GGA-PBE run on CuInHfS3 (Cmcm) finished: mass per unit volume = 5.87 g cm⁻³, formation energy ΔE_cp relative to the most competing phases = 17 meV per atom, cohesive energy = 4.52 eV/atom
r2SCAN meta-GGA run on Li₂NiAl₃ (P-3m1, trigonal) finished: mass per unit volume = 3.27 g cm⁻³, formation energy ΔE_cp relative to the most competing phases = 80 meV per atom, cohesive energy = 3.40 eV/atom, DOS at E_F = 0.19 per eV per atom
r2SCAN meta-GGA run on KAu(BrO₃)₄ (P1, triclinic) finished: mass per unit volume = 4.12 g cm⁻³, formation energy ΔE_cp relative to the most competing phases = 270 meV per atom, cohesive energy = 2.46 eV/atom
r²SCAN+rVV10 run on Ca₂InS₃ (I4/mmm, tetragonal) finished: mass per unit volume = 3.55 g cm⁻³, formation energy ΔE_cp relative to the most competing phases = 70 meV per atom, cohesive energy = 4.54 eV/atom, DOS at E_F = 0.13 per eV per atom
r²SCAN+rVV10 run on KSbCl₂F₂ (C2/c, monoclinic) finished: mass per unit volume = 2.89 g cm⁻³, formation energy ΔE_cp relative to the most competing phases = 60 meV per atom, cohesive energy = 3.46 eV/atom
r2SCAN meta-GGA run on Zr₂B₂N (R-3m, rhombohedral) finished: mass per unit volume = 6.57 g cm⁻³, formation energy ΔE_cp relative to the most competing phases = 44 meV per atom, cohesive energy = 7.08 eV/atom, DOS at E_F = 0.22 per eV per atom
r²SCAN+rVV10 run on Zn₄AsTe₂Br (I-4, tetragonal) finished: mass per unit volume = 5.29 g cm⁻³, formation energy ΔE_cp relative to the most competing phases = 21 meV per atom, cohesive energy = 2.53 eV/atom
r²SCAN+rVV10 run on TlLuTe₂ (R-3m, rhombohedral) finished: mass per unit volume = 6.92 g cm⁻³, formation energy ΔE_cp relative to the most competing phases = 289 meV per atom, cohesive energy = 3.83 eV/atom, DOS at E_F = 0.44 per eV per atom; vs measured: density = 7.73 g/cm³ (α-NaFeO2 type, X-ray density)
r²SCAN+rVV10 run on NaLi₃N (R3m, rhombohedral) finished: mass per unit volume = 1.19 g cm⁻³, formation energy ΔE_cp relative to the most competing phases = 105 meV per atom, cohesive energy = 2.42 eV/atom, DOS at E_F = 0.14 per eV per atom
r2SCAN meta-GGA run on ZrNiAl (P-62m) finished: mass per unit volume = 6.18 g cm⁻³, formation energy ΔE_cp relative to the most competing phases = -60 meV per atom, cohesive energy = 5.32 eV/atom, DOS at E_F = 0.34 per eV per atom
r2SCAN meta-GGA run on Ba₅Hf₃Sb₂O₁₅ (Cmcm, orthorhombic) finished: mass per unit volume = 7.57 g cm⁻³, formation energy ΔE_cp relative to the most competing phases = 33 meV per atom, cohesive energy = 6.15 eV/atom
r²SCAN+rVV10 run on barium monoferrite (BaFe2S4) (I4/m) finished: mass per unit volume = 4.02 g cm⁻³, cohesive energy = 4.65 eV/atom
r²SCAN+rVV10 run on Li₄HgP₂ (Immm, orthorhombic) finished: mass per unit volume = 3.26 g cm⁻³, formation energy ΔE_cp relative to the most competing phases = 119 meV per atom, cohesive energy = 2.55 eV/atom
r²SCAN+rVV10 run on LiSr₂NH₂ (Pnma, orthorhombic) finished: mass per unit volume = 3.33 g cm⁻³, formation energy ΔE_cp relative to the most competing phases = 49 meV per atom, cohesive energy = 3.15 eV/atom
r2SCAN meta-GGA run on IrSn₂ (Fm-3m, cubic) finished: mass per unit volume = 11.06 g cm⁻³, formation energy ΔE_cp relative to the most competing phases = -45 meV per atom, cohesive energy = 4.85 eV/atom, DOS at E_F = 0.40 per eV per atom
r²SCAN+D4 run on ScO(OH)·H₂O (P2₁, monoclinic) finished: mass per unit volume = 2.34 g cm⁻³, formation energy ΔE_cp relative to the most competing phases = 30 meV per atom; vs measured: Sc(OH)3 (Im-3): density = 2.65 g/cm³
r2SCAN meta-GGA run on RbNaGe₂I₆ (P1, triclinic) finished: mass per unit volume = 4.19 g cm⁻³, formation energy ΔE_cp relative to the most competing phases = 26 meV per atom, cohesive energy = 2.52 eV/atom
r²SCAN+rVV10 run on Be₂(BO₃)(ClO₂) (C2, monoclinic) finished: mass per unit volume = 2.46 g cm⁻³, cohesive energy = 5.32 eV/atom
r²SCAN+rVV10 run on HgSb2S4 (C2/m) finished: mass per unit volume = 4.80 g cm⁻³, cohesive energy = 2.92 eV/atom
r²SCAN+rVV10 run on Lu3As2Te (Immm) finished: mass per unit volume = 9.25 g cm⁻³, formation energy ΔE_cp relative to the most competing phases = 31 meV per atom, cohesive energy = 5.35 eV/atom, DOS at E_F = 0.26 per eV per atom
GGA-PBE run on Li₃InH (Pm-3m, cubic) finished: mass per unit volume = 3.16 g cm⁻³, formation energy ΔE_cp relative to the most competing phases = 98 meV per atom, cohesive energy = 2.13 eV/atom, DOS at E_F = 0.27 per eV per atom
r2SCAN meta-GGA run on Lu₂HgO₂Cl₄ (P-3m1, trigonal) finished: mass per unit volume = 6.26 g cm⁻³, formation energy ΔE_cp relative to the most competing phases = 22 meV per atom, cohesive energy = 4.72 eV/atom
r2SCAN meta-GGA run on LiMgPdGe (F-43m, cubic) finished: mass per unit volume = 5.81 g cm⁻³, cohesive energy = 3.28 eV/atom, DOS at E_F = 0.29 per eV per atom
r2SCAN meta-GGA run on delta′-Ti₂N (I4₁/amd, tetragonal) finished: mass per unit volume = 4.83 g cm⁻³, formation energy ΔE_cp relative to the most competing phases = 16 meV per atom, cohesive energy = 6.16 eV/atom, DOS at E_F = 0.41 per eV per atom; vs measured: Ti2N (P42/mnm): density = 4.913 g/cm³ (X-ray density)
r2SCAN meta-GGA run on KNi₃In₅ (P6/mmm, hexagonal) finished: mass per unit volume = 6.05 g cm⁻³, formation energy ΔE_cp relative to the most competing phases = 37 meV per atom, cohesive energy = 3.18 eV/atom, DOS at E_F = 0.32 per eV per atom
r2SCAN meta-GGA run on LaOS (C2/m, monoclinic) finished: mass per unit volume = 5.01 g cm⁻³, DOS at E_F = 0.255 per eV per atom
r2SCAN meta-GGA run on Hg2Mo2O7 (P-1) finished: mass per unit volume = 6.48 g cm⁻³, formation energy ΔE_cp relative to the most competing phases = 26 meV per atom, cohesive energy = 4.53 eV/atom
r²SCAN+rVV10 run on NbOBrF (C2) finished: mass per unit volume = 4.60 g cm⁻³, formation energy ΔE_cp relative to the most competing phases = 127 meV per atom, cohesive energy = 5.34 eV/atom
r²SCAN+rVV10 run on TaPb₄Se₂ (P3m1, trigonal) finished: mass per unit volume = 10.33 g cm⁻³, formation energy ΔE_cp relative to the most competing phases = 18 meV per atom, cohesive energy = 4.16 eV/atom, DOS at E_F = 0.40 per eV per atom
r2SCAN meta-GGA run on NaLi2Pd4H (I4mm) finished: mass per unit volume = 7.26 g cm⁻³, cohesive energy = 3.11 eV/atom, DOS at E_F = 0.337 per eV per atom
r²SCAN+rVV10 run on ScTe (P4/nmm, tetragonal) finished: mass per unit volume = 5.71 g cm⁻³, formation energy ΔE_cp relative to the most competing phases = 59 meV per atom, cohesive energy = 4.66 eV/atom, DOS at E_F = 0.61 per eV per atom; vs measured: ScTe (hexagonal, P63/mmc): density = 5.65 g/cm³ (298 K)
r²SCAN+rVV10 run on Hf2GeTe2 (P-3m1) finished: mass per unit volume = 8.67 g cm⁻³, formation energy ΔE_cp relative to the most competing phases = 19 meV per atom, cohesive energy = 5.35 eV/atom, DOS at E_F = 0.24 per eV per atom